DFT results

At the r²SCAN level, a Zn atom (bonded to 4 O; 3.26 Å from the defect) at an O vacancy holding two H (charge +2; as one H on metal and a hydroxyl; the missing O was bonded to 1 In and 2 Ga; nearest metals Ga at 1.9 Å, Ga at 2.1 Å, In at 2.3 Å, Zn at 2.9 Å and Zn at 3.1 Å) in a-InGaZnO4 (remark: not checked against measurements; a learned potential made the glass; includes a lasting rearrangement of the glass; without the cell's charged background, about 0.2 eV higher per unit of positive charge; with the core hole its sign may differ) shows a Zn 1s binding energy shift in the initial-state approximation, relative to the Zn mean in the pristine film of 0.22 eV and a Zn 1s binding energy shift in the initial-state approximation, relative to the same atom without the defect of 0.13 eV.